cubic KCaCl3 | r2SCAN+rVV10 | n(K 3p) per atom summed over filled states 6.0 | occupied K 3p band center relative to the valence band maximum -11.94 eV | n(Cl 3p) per atom summed over filled states 5.8 | occupied Cl 3p band center relative to the valence band maximum -1.05 eV
CsUF6 in R-3 | r2SCAN+U | n(F 2p) per atom summed over filled states 5.4 | occupied F 2p band center relative to the valence band maximum -3.45 eV
cubic ThTaN3 | r²SCAN | n(Th 6d) per atom summed over filled states 1.5 | occupied Th 6d band center relative to the valence band maximum -3.64 eV | n(Th 5f) per atom summed over filled states 0.6 | occupied Th 5f band center relative to the valence band maximum -2.19 eV | n(Ta 5d) per atom summed over filled states 2.5 | occupied Ta 5d band center relative to the valence band maximum -4.53 eV
tetragonal Ca2Au3Al4Ge in P-4m2 | r²SCAN | n(Au 5d) per atom summed over filled states 9.6 | normalized first moment of the occupied Au 5d projected density of states about EF -5.60 eV | n(Al 3p) per atom summed over filled states 2.5 | normalized first moment of the occupied Al 3p projected density of states about EF -3.33 eV | n(Ge 4s) per atom summed over filled states 1.4 | normalized first moment of the occupied Ge 4s projected density of states about EF -8.64 eV
monoclinic CsYBeF6 in P21/m | r²SCAN | n(Cs 5p) per atom summed over filled states 5.9 | occupied Cs 5p band center relative to the valence band maximum -3.86 eV | n(Y 4d) per atom summed over filled states 0.9 | occupied Y 4d band center relative to the valence band maximum -2.17 eV | n(F 2p) per atom summed over filled states 5.6 | occupied F 2p band center relative to the valence band maximum -1.35 eV
PNH3F5 in P21/c | r2SCAN+rVV10 | n(P 3p) per atom summed over filled states 0.9 | occupied P 3p band center relative to the valence band maximum -5.16 eV | n(N 2p) per atom summed over filled states 4.2 | occupied N 2p band center relative to the valence band maximum -4.07 eV | n(H 1s) per atom summed over filled states 0.4 | occupied H 1s band center relative to the valence band maximum -4.74 eV
CsVOF3 in Pbam | r2SCAN+U | n(F 2p) per atom summed over filled states 5.7 | occupied F 2p band center relative to the valence band maximum -4.39 eV
monoclinic TlSrGeCl5 in C2/c | r2SCAN+rVV10 | n(Tl 6s) per atom summed over filled states 2.0 | occupied Tl 6s band center relative to the valence band maximum -3.24 eV | n(Tl 6p) per atom summed over filled states 0.7 | n(Ge 4s) per atom summed over filled states 1.9 | occupied Ge 4s band center relative to the valence band maximum -5.50 eV | n(Ge 4p) per atom summed over filled states 1.6
monoclinic BaY(PO4)2 in C2/m | r²SCAN | n(Ba 5p) per atom summed over filled states 6.0 | occupied Ba 5p band center relative to the valence band maximum -10.33 eV | n(Y 4d) per atom summed over filled states 1.1 | occupied Y 4d band center relative to the valence band maximum -3.66 eV | n(P 3p) per atom summed over filled states 1.0 | occupied P 3p band center relative to the valence band maximum -4.78 eV
orthorhombic Sr5Si2I2 in Cmce | r2SCAN+rVV10 | n(Si 3p) per atom summed over filled states 4.4 | occupied Si 3p band center relative to the valence band maximum -1.22 eV | n(I 5p) per atom summed over filled states 5.7 | occupied I 5p band center relative to the valence band maximum -5.27 eV
tetragonal Nb6FeNi in I4/mmm | r²SCAN | n(Nb 4d) per atom summed over filled states 4.3 | normalized first moment of the occupied Nb 4d projected density of states about EF -2.02 eV | n(Fe 3d) per atom summed over filled states 6.7 | normalized first moment of the occupied Fe 3d projected density of states about EF -2.31 eV | n(Ni 3d) per atom summed over filled states 8.7 | normalized first moment of the occupied Ni 3d projected density of states about EF -2.27 eV
orthorhombic NpCoC2 in Amm2 | r²SCAN | n(C 2p) per atom summed over filled states 3.1 | normalized first moment of the occupied C 2p projected density of states about EF -5.03 eV
cubic TiNbRu2 in Fm-3m | r²SCAN | n(Ti 3d) per atom summed over filled states 2.7 | normalized first moment of the occupied Ti 3d projected density of states about EF -3.09 eV | n(Nb 4d) per atom summed over filled states 4.1 | normalized first moment of the occupied Nb 4d projected density of states about EF -3.72 eV | n(Ru 4d) per atom summed over filled states 7.3 | normalized first moment of the occupied Ru 4d projected density of states about EF -3.61 eV
tetragonal Y2Ir3CuP4 in P-4m2 | r²SCAN | n(P 3p) per atom summed over filled states 3.6 | normalized first moment of the occupied P 3p projected density of states about EF -5.18 eV
monoclinic Ba3Zn6Si4TeO20 in C2/m | r²SCAN | n(Ba 5p) per atom summed over filled states 5.9 | occupied Ba 5p band center relative to the valence band maximum -10.94 eV | n(Zn 3d) per atom summed over filled states 9.9 | occupied Zn 3d band center relative to the valence band maximum -4.23 eV | n(Si 3p) per atom summed over filled states 0.9 | occupied Si 3p band center relative to the valence band maximum -4.61 eV
cubic La6Sn2ON in Fm-3m | r2SCAN+rVV10 | n(Sn 5p) per atom summed over filled states 2.9 | normalized first moment of the occupied Sn 5p projected density of states about EF -2.09 eV | n(O 2p) per atom summed over filled states 4.7 | normalized first moment of the occupied O 2p projected density of states about EF -5.48 eV | n(N 2p) per atom summed over filled states 3.8 | normalized first moment of the occupied N 2p projected density of states about EF -3.37 eV
hexagonal Gd3Ag3GeSi2 in P-62m | r²SCAN | n(Gd 5d) per atom summed over filled states 2.2 | normalized first moment of the occupied Gd 5d projected density of states about EF -2.51 eV | n(Gd 4f) per atom summed over filled states 7.0 | normalized first moment of the occupied Gd 4f projected density of states about EF -5.33 eV | n(Ag 4d) per atom summed over filled states 9.7 | normalized first moment of the occupied Ag 4d projected density of states about EF -5.15 eV
rhombohedral BaCa2Al9 in R-3m | r²SCAN | n(Ba 5p) per atom summed over filled states 5.9 | normalized first moment of the occupied Ba 5p projected density of states about EF -13.47 eV | n(Al 3p) per atom summed over filled states 2.4 | normalized first moment of the occupied Al 3p projected density of states about EF -3.18 eV
orthorhombic Ba2PdZrSe5 in Cmc21 | r2SCAN+rVV10 | n(Ba 5p) per atom summed over filled states 6.0 | normalized first moment of the occupied Ba 5p projected density of states about EF -12.57 eV | n(Pd 4d) per atom summed over filled states 9.0 | normalized first moment of the occupied Pd 4d projected density of states about EF -2.88 eV | n(Zr 4d) per atom summed over filled states 2.7 | n(Se 4p) per atom summed over filled states 4.9
monoclinic KRhP4O12 in C2/m | r²SCAN | n(O 2p) per atom summed over filled states 4.8 | occupied O 2p band center relative to the valence band maximum -4.36 eV
trigonal ordered CuGa0.5Al0.5O2 in P-3m1 | r²SCAN | n(Cu 3d) per atom summed over filled states 9.6 | occupied Cu 3d band center relative to the valence band maximum -1.63 eV | n(Ga 4s) per atom summed over filled states 0.5 | occupied Ga 4s band center relative to the valence band maximum -7.74 eV | n(Ga 4p) per atom summed over filled states 0.7 | occupied Ga 4p band center relative to the valence band maximum -5.73 eV
Mg5PtZn4 in P4/mmm | r²SCAN | n(Pt 5d) per atom summed over filled states 9.5 | normalized first moment of the occupied Pt 5d projected density of states about EF -3.44 eV | n(Zn 3d) per atom summed over filled states 10 | normalized first moment of the occupied Zn 3d projected density of states about EF -7.71 eV
tetragonal Y2MnInC in P4/mmm | r²SCAN | n(Y 4d) per atom summed over filled states 2.1 | normalized first moment of the occupied Y 4d projected density of states about EF -2.31 eV | n(Mn 3d) per atom summed over filled states 5.4 | normalized first moment of the occupied Mn 3d projected density of states about EF -3.11 eV | n(In 5s) per atom summed over filled states 1.2 | normalized first moment of the occupied In 5s projected density of states about EF -5.86 eV
orthorhombic Ba3Ca4Au4 in Immm | r²SCAN | n(Ba 5p) per atom summed over filled states 6.0 | normalized first moment of the occupied Ba 5p projected density of states about EF -14.37 eV | n(Au 5d) per atom summed over filled states 9.9 | normalized first moment of the occupied Au 5d projected density of states about EF -4.75 eV